Computed values

crystal & symmetry & system & method & remark & result \\
\hline
rhombohedral PZT 50/50 & R3m & substitutional Ir impurity at the Ti site ($\mathrm{Ir_{Ti}}$) & DD-RSH-CAM & - & zero phonon line (electron capture at charge 0) 2.58 eV; relaxation energy (electron capture at charge 0) 0.85 eV; mean phonon energy (electron capture at charge 0) 78 meV; lower bound on the Huang Rhys factor (electron capture at charge 0) 10.8; classical barrier to nonradiative capture (electron capture at charge 0) 0.89 eV; emission peak if radiative (electron capture at charge 0) 1.73 eV \\
benzotriazole adsorbed on bare monoclinic HfO2(-111) & - & coverage 0.76 per nm², reacted: split into C6H4N3 (on Hf) and H (on O), 1 N-H bond opened & rev-vdW-DF2//r2SCAN+rVV10 & other products may be lower & reactive adsorption energy from the gas (negative if exothermic) -2.24 eV \\